First-principles data

crystal	space group	method	result
AgBiSe2	R-3m	r2SCAN+rVV10	n(Ag 4d) per atom summed over filled states 9.8; centroid of the occupied Ag 4d PDOS (E_VBM = 0) -3.27 eV; n(Bi 6s) per atom summed over filled states 2.0; centroid of the occupied Bi 6s PDOS (E_VBM = 0) -9.95 eV; n(Bi 6p) per atom summed over filled states 2.3; n(Se 4p) per atom summed over filled states 4.7
BaMg2PtSi	I4mm	r2SCAN	n(Ba 5p) per atom summed over filled states 6.0; DOS-weighted average of E − EF over occupied Ba 5p states -13.48 eV; n(Pt 5d) per atom summed over filled states 9.4; DOS-weighted average of E − EF over occupied Pt 5d states -3.04 eV; n(Si 3p) per atom summed over filled states 4.0; DOS-weighted average of E − EF over occupied Si 3p states -1.99 eV
C8H12F6N4O6S2Zn	P-1	r2SCAN+rVV10	n(N 2p) per atom summed over filled states 3.3; centroid of the occupied N 2p PDOS (E_VBM = 0) -3.91 eV; n(H 1s) per atom summed over filled states 0.6; centroid of the occupied H 1s PDOS (E_VBM = 0) -4.79 eV; n(S 3p) per atom summed over filled states 1.4; centroid of the occupied S 3p PDOS (E_VBM = 0) -6.70 eV
NaPr2(SO4)2F3	C2/c	r2SCAN	n(F 2p) per atom summed over filled states 5.6; centroid of the occupied F 2p PDOS (E_VBM = 0) -2.54 eV